DFT results

Calculations on the reaction In(CH3)2* + H* → InCH3* + CH4(g) (elimination from an adsorbed fragment; the group's CH3 leaves with the other site's H) at two bonded surface atoms (Ga-H and N-In(CH3)2) on otherwise uncovered (10-10) surface of GaN (1.32 nm² supercell) with r2SCAN+rVV10 (remark: the surface rearranged as it relaxed) yield a Bader charge of the reacting Ga atom at the transition state of 0.85 e, a Bader charge of the reacting H atom at the transition state of 0.05 e, a Bader charge of the reacting In atom at the transition state of 1.45 e and a Bader charge of the reacting C atom at the transition state of -0.35 e.